compound	symmetry	case	theory	result
CaCdPb	No. 189	uniaxial strain ε = +1% along [1-100]	DFT (PBEsol)	volume per atom 27 A^3/atom
CaZrSb2	No. 166	constrained to the CaZrBi2 lattice	DFT (PBEsol)	DOS near EF (about ±0.2 eV) 0.262 states/eV per atom; avg. Fermi velocity vF 5.375 10⁵ m/s
SnSiO4	P21	+5.4% shear strain between [100] and [010]	HSE06@PBE	calculated min. direct gap 4.363 eV
TiSi	No. 65	-	DFT (PBE)	DOS near EF (about ±0.2 eV) 0.542 states/eV per atom; avg. Fermi velocity vF 4.408 10⁵ m/s